Calculated properties

When Cl4K2Mo [No. 123] is calculated with HSE06, the theoretical bandgap is 3.33 eV.

We ran HSE06 on selenium(IV) oxide [No. 26] and found that its theoretical bandgap is 4.84 eV.

When elpasolite Cs2I6LaNa is calculated with GGA-PBE, the theoretical bandgap is 3.06 eV.

We ran r²SCAN+rVV10 on Rb2NaAu3Bi2 [R3m] and found that its theoretical bandgap is 0.83 eV.